Computed values

| compound | space group | method | bulk elastic modulus [GPa] |
|---|---|---|---|
| orthorhombic Li3PTe4 | Pmn2_1, orthorhombic | PET-OMat-S (machine-learned potential) | 19 |